Computed values

perovskite SrTiO3 with 1 Sr replaced by Ba in a supercell of 4 formula units, (111) film at -2% biaxial strain, space group Pm by HSE06 on r2SCAN+rVV10 geometries (remark: not checked against measurements; for one orientation of the dopants) -> calculated energy gap 3.38 eV